Calculated properties

| Crystal | Space group | Case | Theory | Remark | Result |
|---|---|---|---|---|---|
| CaIrO3-type MgSiO₃ | - | +2.4% uniaxial strain along [100] | GGA-PBEsol | - | energy relative to the unstrained cell 7.720 meV/atom; uniaxial stress, positive in tension 12.76 GPa |
| WMoS₃Se | - | 2D sheet, +2% uniaxial strain in its plane, at right angles to a shortest lattice vector | GGA-PBEsol | - | energy relative to the unstrained cell 4.675 meV/atom; uniaxial stress, positive in tension 2.533 N/m |
| ScTaO4 | Cmmm | +1% uniaxial strain along [010] | SevenNet-0 (machine-learned potential) | - | energy relative to the unstrained cell 0.825 meV/atom; uniaxial stress, positive in tension 2.121 GPa |
| FeTi2Ga2 | P4/mbm | -3% biaxial strain in the (001) plane | r²SCAN | doubtful | energy relative to the unstrained cell 18.31 meV/atom; mean in-plane stress, positive in tension -6.451 GPa |
| C₂₀H₁₆Br₂ | P1̄, #2 | -1.6% biaxial strain in the (001) plane | r²SCAN+D3(BJ) | - | energy relative to the unstrained cell 0.373 meV/atom; mean in-plane stress, positive in tension -0.391 GPa |
| CuHg₂AlTe₄ | Pmn2₁, #31 | -2% uniaxial strain along [100] | PET-OMAD-S+D3(BJ) (machine-learned potential) | - | energy relative to the unstrained cell 1.615 meV/atom; uniaxial stress, positive in tension -0.898 GPa |
| Rh8Ge | I4/mmm | +3% biaxial strain in the (110) plane | r²SCAN | doubtful | energy relative to the unstrained cell 15.35 meV/atom |
| Rb₂K₂ZnP₂ | R3̄m, #166 | +2.4% uniaxial strain along [1-100] | LDA | - | energy relative to the unstrained cell 1.790 meV/atom; uniaxial stress, positive in tension 0.685 GPa |
| RbInI4O12 | C2 | +1% biaxial strain in the (001) plane, other dimensions held | GGA-PBEsol | - | energy relative to the unstrained cell 0.217 meV/atom; mean in-plane stress, positive in tension 0.518 GPa |
| V₂RuIrRh₈ | C2/m, #12 | +2.4% shear strain between [100] and [010] | SevenNet-0 (machine-learned potential) | - | energy relative to the unstrained cell 2.280 meV/atom; shear stress 2.174 GPa |
| Cd₆SnS₃Se₄ | Cm, #8 | +1% biaxial strain in the (001) plane | PET-OMAD-S (machine-learned potential) | - | energy relative to the unstrained cell 1.451 meV/atom; mean in-plane stress, positive in tension 1.059 GPa |
| In3AlGaPAs4 | C2 | -1.5% biaxial strain in the (100) plane | PET-MAD-S 1.6 (machine-learned potential) | - | energy relative to the unstrained cell 3.070 meV/atom; mean in-plane stress, positive in tension -1.325 GPa |